First-principles data

Crystal	Symmetry	Theory	Result
Ta2Zr3VN6	P-6m2	PBEsol	resistivity at 300 K 64 μΩ cm
BaGaTaO5	C2/c	PBEsol	volume 14 Å³ per atom
Ti2W3N5	P-6m2	optB88-vdW	density of states within about 0.2 eV of the Fermi level 0.305 states/eV per atom
KB2NbO6	R-3	r2SCAN+D3(BJ)-ATM	static dielectric constant 11